Computed values

When a V_N center in Si₂N₂O in No. 36 (spin magnetic moments of 0 and 1 μB in charge states +1 and 0, respectively) is calculated with DD-r2SCAN (remark: the same atoms are lower as another defect; such barriers missed their lab check, and real ones can be far lower), the electron capture barrier from Marcus theory (initial charge state +1) is 1.34 eV, the classical barrier to hole trapping by the defect in charge state 0, from configuration-coordinate curves is 1.68 eV and the nonradiative hole capture barrier in the Marcus approximation, charge state 0 before capture is 0.97 eV.